Simulation summary

compound	space group	system	theory	remark	rigid ΔW_sep per Ga atom (doped minus pure crystal) [eV]	critical stress σc for rigid cleavage, estimated at the r²SCAN peak-stress opening [GPa]	peak traction change Δσ_max/σ_max,0 relative to the pure crystal (estimated at the r²SCAN peak opening) [%]
aluminium	Fm-3m	brittle cleavage along a (111) sheet of Ga solutes occupying Al lattice sites, 3.63 Ga atoms/nm² (1 per 4 primitive surface cells), charge-neutral supercell, cleaved between atomic layers 2.30 Å apart	RPBE on rescaled r²SCAN geometries	not checked against measurements	-0.25	9.80	-9.4
elemental silicon	Fd-3m	brittle cleavage along a (111) sheet of Ga solutes occupying Si lattice sites, 1.95 Ga atoms/nm² (1 per 4 primitive surface cells), charge-neutral supercell, cleaved between atomic layers 2.36 Å apart	r²SCAN+rVV10 on r²SCAN geometries	not checked against measurements	-0.54	21.7	-4.8